DFT results

At the r²SCAN+rVV10 level, NaAg2Bi3ZrS8 (C2/m) (remark: doubtful: it includes the strain energy of another functional's geometry) shows an enthalpy of mixing ΔH_mix from the R-3m end members Ag3Bi3ZrS8 and Na3Bi3ZrS8 of 4.456 meV per atom.